Computed values

Within rev-vdW-DF2//r²SCAN+rVV10, the reaction F* + MoCl5 → Cl* + MoFCl4 on a-SiO2 (F coverage: 4.1 nm⁻²) (1.45 nm² periodic slab model) (remark: r2SCAN+rVV10 missed its lab check on barriers; one patch of a glass that a learned potential made; the slab has a lower form) is found to have a surface reaction barrier starting from the adsorbed state of 1.08 eV and a ΔETS (vs. separated reactants) of 0.56 eV.
Within r²SCAN+rVV10, the reaction SiH2CH3* → SiH* + CH4(g) (elimination from an adsorbed fragment; the group's CH3 leaves with one of its own H atoms) at the two atoms of one dimer (Si-SiH2CH3 and Si-H) on otherwise H-covered Si(001)-2×1 (2.36 nm² cell) (remark: not checked against measurements) is found to have an activation barrier of 2.74 eV and a reverse activation energy from the adsorbed products of 1.05 eV.
Within RPBE//r²SCAN+rVV10, the etch step (*N)2(*NH)SiCl + HF(g) + NH3(g) → (*N)2(*NH)SiF + HCl(g) + NH3(g) (HF replacing Cl, with NH3 as the proton's relay) on β-Si3N4(0001) with 6.0 Cl and 6.0 NH per nm² (1.50 nm² cell) (remark: r2SCAN+rVV10 missed its lab check on barriers; a higher saddle may lie on the way; the saddle covers only a later part of the step) is found to have an E_act (adsorbed reactants → TS) of 1.16 eV, a transition state energy ETS referenced to the free reactants of 0.94 eV and a ΔE_overall (maximum of later-state minus earlier-state energy, incl. desorption) of 1.16 eV.
Within RPBE//r²SCAN+rVV10, the etch step (*Ge)2(*GeF)SiF + HF(g) → (*Ge)(*GeF)SiF2 + *GeH (HF breaking the Si-Ge back bond) on F-covered Si0.5Ge0.5(100) surface (2×1, 1 F on each dimer atom) (1.22 nm² slab cell, reaction at the Si with starting bonds of 1.59 Å to F and 2.38, 2.38 and 2.46 Å to Ge, of which the 2.38 Å one is cleaved) (remark: r2SCAN+rVV10 missed its lab check on barriers; one random arrangement of the alloy) is found to have an E_act (adsorbed reactants → TS) of 1.51 eV, a transition state energy ETS referenced to the free reactants of 1.39 eV and an Ea (reverse) of 1.68 eV.